revPBE run on ordered Sn0.5Si0.25Ge0.25O2 [Immm] (remark: doubtful: it includes the strain energy of another functional's geometry) finished: mixing enthalpy with respect to Cmmm SnGeO4 and Cmmm SnSiO4 = 3.248 meV atom⁻¹